Calculated properties

compound  case  method  remark  ¹⁷O quadrupolar coupling constant C_Q [MHz]
amorphous InGaZnO4 cooled from the melt at 270 K/ps  O atom (bonded to 1 Ga and 2 Zn at 1.80 to 1.97 Å), quenched, defect-free, sample ID 3  HSE06 on r2SCAN geometries  such values missed their lab check; a learned potential made the glass  4.25